Simulation summary

formula	symmetry	functional	remark	bulk ballistic conductance per area at 300 K (along [100]) [×10¹⁵ S/m²]
WSi2	I4/mmm	RPBE on rescaled r²SCAN geometries	not checked against measurements	0.131